First-principles data

HSE06 hybrid DFT gives the Co₅Se₈ (001) surface (space group F4̄3m) (14.5 Å film) a calculated band gap of 0.00 eV.

r²SCAN+SOC gives tetragonal Ge₂Mo a density of states N(E) averaged over approximately E_F ± 0.4 eV of 0.200 states/eV per atom.